Computed values

crystal	symmetry	system	method	remark	top optical phonon [cm⁻¹]
Cl2F2V	P2/c	pressure: 4.5 GPa	rVV10	without LO-TO splitting	595
KNN	Pm	-	PBEsol	without LO-TO splitting	848